Simulation summary

When CaIn2SnTe4 (P2/m) is calculated with r²SCAN+rVV10, the elastic constant (C44) is 28.4 GPa, the elastic constant (C55) is 29.0 GPa, the elastic constant (C66) is 15.2 GPa, the elastic constant (C15) is -8.0 GPa, the elastic constant (C25) is 8.4 GPa and the elastic constant (C35) is 0.3 GPa.

When Na2O6OsRu (#14) is calculated with DFT-r2SCAN, the net moment is 0.00 μB/atom.

We ran r²SCAN shifted to the HSE06 gap + SOC on KPo2Y (#166) and found that its calculated onset above band gap is 0.83 eV, its onset of direct absorption at 10 per μm is 2.00 eV, its direct absorption at 589 nm is 19 per μm and its efficiency of an ideal solar cell 0.5 μm thick by direct absorption is 11.9 %.

When Ga2InY2 (#127) is calculated with DFT-r2SCAN (remark: metallic, and in good metals electrons carry most of the heat), the bulk over shear modulus is 1.49, the longitudinal sound speed is 4.74 km/s, the transverse sound speed is 2.82 km/s, the mean sound speed is 3.12 km/s, the Debye temperature is 328 K and the minimum lattice thermal conductivity is 0.72 W/(m K).

We ran DFT-HSE06 on AgCl6NaRe (#163) and found that its calculated band gap is 2.75 eV.

We ran r²SCAN+U+rVV10 on Br5MnPbTl (#15) and found that its electron density of states mass is 1.7 m_e, its effective density of conduction states at 300 K is 5.7e+19 per cm³, its distance to the next conduction band of its spin is 0.13 eV, its hole mass is 2.9 m_e, its hole density of states mass is 5.8 m_e and its effective density of valence states at 300 K is 3.5e+20 per cm³.

We ran DFT-r2SCAN on Ca2Zn4Ga3Ge (P-4m2) and found that its absorption of a small sphere in water (400 to 700 nm) is 14 μm²/μm³ and its absorption of a small sphere in water (700 to 1350 nm) is 6.3 μm²/μm³.

We ran DFT-r2SCAN on AlCu3Ga4Y2 (#115) and found that its elastic constant (C11) is 178 GPa, its elastic constant (C12) is 38.9 GPa, its elastic constant (C13) is 81.1 GPa, its elastic constant (C33) is 154 GPa, its elastic constant (C44) is 60.1 GPa and its elastic constant (C66) is 50.1 GPa.

We ran DFT-r2SCAN on Al3PdZr2 (#194) and found that its states at the Fermi level is 0.50 per eV per atom.

When TiOSCl6 (P-1) is calculated with DFT-HSE06, the calculated least direct gap is 3.70 eV and the calculated band gap with spin-orbit coupling is 3.63 eV.

We ran r²SCAN+rVV10 on C14H14ClN3O (#2) and found that its nearest neighbours (H–N) is 1.01 Å, its nearest neighbours (C–H) is 1.08 Å, its nearest neighbours (C–N) is 1.16 Å, its nearest neighbours (C–O) is 1.25 Å, its nearest neighbours (C–C) is 1.38 Å and its nearest neighbours (C–Cl) is 1.74 Å.

We ran r²SCAN+U+rVV10 on Br4CsOW (#5) and found that its nearest neighbours (W–O) is 1.75 Å, its nearest neighbours (W–Br) is 2.51 Å and its nearest neighbours (Cs–Br) is 3.53 Å.